Calculated properties

1. β-Si3N4 in P63/m, C on Si's site next to Ge on Si's site, charge +1, C1 symmetry: PBEsol at r2SCAN's lattice mean C–N distance (defect C to 3 N neighbours) 1.392 Å